First-principles data

gaseous Cr(CO)3⁺, sextet, cation of: tricarbonylchromium by ωB97X-D3(BJ) → center–ligand internuclear distance R(Cr–C) 2.179 angstrom, C-Cr-C bond angle 120 degrees